We ran r²SCAN on r²SCAN+rVV10 geometries on one HCl molecule in a-SiO2 (at one cell's limiting aperture, a ring window of 7 Si and 7 O atoms, centered 2.22 Å from the closest atom of the undeformed glass, nearest contact H–O 2.04 Å) (remark: not checked against measurements; a learned potential made the glass) and found that its activation energy of permeability (peak of the lowest-barrier path across the glass, gas-phase reference) is 1.62 eV and its migration barrier from the lowest-energy site to the highest saddle point on the most favorable path through the glass is 1.80 eV.
When a C atom (in CHO2; bonded to H and 2 O) of reacted HCOOH (split into CHO2 (on Ti) and H (on N)) on pristine TiN (100) facet (surface coverage 0.86 nm⁻²) is calculated with PBEsol ΔSCF on r²SCAN+rVV10 geometries (remark: its lab check passed, but had no case like this; other products may be lower), the C 1s XPS peak position on a Fermi-referenced binding-energy scale calibrated with one measured line is 287.39 eV.
We ran rev-vdW-DF2 on COOH on the Al/Sc-terminated (111) surface of Al3Sc and found that its d_min(O–Al), adsorbate O to surface Al is 1.92 Å, its d_min(O–Sc), adsorbate O to surface Sc is 2.31 Å, its d_min(C–Al), adsorbate C to surface Al is 2.00 Å, its d_min(C–Sc), adsorbate C to surface Sc is 2.57 Å, its maximum O–C bond distance in the adsorbate is 1.35 Å and its d(O–H) in the adsorbate is 0.98 Å.
When the [1-10] Σ3 asymmetric tilt GB of face-centered cubic Rh, boundary plane (11-1)/(-1-15) is calculated with LAK + Landauer transport (remark: the same calculation in r2SCAN missed its lab check), the ASR (area-specific resistance) is 0.329 fΩ m², the ⟨R⟩ for electrons impinging from the (11-1) grain is 41.3 %, the ⟨R⟩ for electrons impinging from the (-1-15) grain is 45.1 % and the Landauer–Büttiker conductance per unit area is 1.312 ×10¹⁵ S/m².